Computed values

formula  space group  method  CIELAB lightness L*  color coordinate a*  CIELAB b*  chroma in the CIE L*a*b* colour space
YbPdSn  P-62m  r²SCAN  78  0.00  4  4
MgZn3  P63/mmc  r²SCAN  87  4  -4  5